reaction Ru(chd)(CO)3(g) + 3 N2O(g) → Ru(s) + C6H6(g) + 3 CO2(g) + H2(g) + 3 N2(g), chd: 1,3-cyclohexadiene / CCSD(T) with measured sublimation enthalpies / ΔH(298 K) of reaction -9.76 eV
reaction Rh(EtCp)(cod)(g) + 15 NH3(g) → Rh(s) + 15 HCN(g) + 51/2 H2(g), cod: 1,5-cyclooctadiene / CCSD(T) with measured sublimation enthalpies / ΔH(298 K) of reaction 26.12 eV
the reaction MoO2I2(g) + 2/3 NH3(g) → Mo(s) + 1/3 N2(g) + O2(g) + 2 HI(g) / ωB97M(2) with measured sublimation enthalpies (remark: the same calculation in ωB97M-V missed its lab check) / ΔH(298 K) of reaction 5.25 eV
reaction Co(acac)2(g) + 2/3 Si3H8(g) → CoSi2(s) + 2 CH3CCH(g) + 2 HCHO(g) + 2 CO(g) + 11/3 H2(g), acac: acetylacetonate / ωB97M-V with measured sublimation enthalpies and rev-vdW-DF2's formation energy of the solid (remark: this method missed its lab check) / ΔH(298 K) of reaction 5.40 eV
the reaction 1/2 [RhCl(CO)2]2(g) + 2 AlI3(g) → RhAl(s) + AlClI2(g) + 2 CO(g) + 2 I2(g) / ωB97M-V with measured sublimation enthalpies and rev-vdW-DF2's formation energy of the solid (remark: this method missed its lab check) / ΔH(298 K) of reaction 1.45 eV
reaction TiBr4(g) + 7/3 Al(CH3)3(g) + 7/2 H2(g) → TiAl(s) + 4/3 AlBr3(g) + 7 CH4(g) / CCSD(T) with measured sublimation enthalpies and rev-vdW-DF2's formation energy of the solid / ΔH(298 K) of reaction -4.73 eV
reaction TaF5(g) + 5/2 [AlH(CH3)2]2(g) → Ta(s) + 1/2 Al(CH3)3(g) + 4 Al(CH3)2F(g) + 1/2 Al(CH3)F2(g) + 5/2 H2(g) / ωB97M(2) with measured sublimation enthalpies (remark: the same calculation in ωB97M-V missed its lab check) / ΔH(298 K) of reaction -0.37 eV
reaction Mo(N(CH3)2)4(g) + 6 SiH2Cl2(g) → MoSi2(s) + 4 SiHCl3(g) + 4 CH3NCH2(g) + 6 H2(g) / ωB97M(2) with measured sublimation enthalpies and rev-vdW-DF2's formation energy of the solid (remark: the same calculation in ωB97M-V missed its lab check) / ΔH(298 K) of reaction 0.37 eV